DFT results

We ran GGA-PBEsol on Sn3Zn3SeTe5 in P2/m (lattice fixed to that of Pb3Zn3SeTe5) and found that its density of states within about 0.4 eV of the Fermi energy is 0.284 states/eV per atom. We ran r²SCAN on TaMoNiAl9 in R3 (at 10 GPa) and found that its computed bandgap energy is 0.00 eV. We ran PET-OMat-S (machine-learned potential) on TaW4 in I4/m and found that its enthalpy of formation is -0.07 eV/atom. When In2Al3NP4 in R3m is calculated with HSE, the computed bandgap energy is 0.46 eV. We ran mBJ on BaBiAsO6 in P312 and found that its average electron effective mass is 0.74 mₑ. When PdRuSi2 in P4mm is calculated with r²SCAN, the optical reflectance for 589 nm light is 49.86 %, the refractive index n (λ = 589 nm) is 3.796, the k (589 nm) is 2.698, the refractive index n (λ = 193 nm) is 2.281 and the k (193 nm) is 2.355. When V3Cr4 in R-3 (at 7.5 GPa) is calculated with r²SCAN, the cell length a is 10.68 Å, the lattice parameter c is 4.949 Å, the mass per unit volume is 7.352 g/cm^3, the average distance from each atom to its closest neighbor is 2.457 Å, the min. Cr–1NN distance is 2.452 Å and the maximum first-shell Cr–neighbour separation r_max is 2.497 Å. When Pt2Cu2Mn in R-3m is calculated with mBEEF (remark: not the ground state; doubtful: it includes the strain energy of another functional's geometry), the enthalpy of formation is -0.04 eV/atom.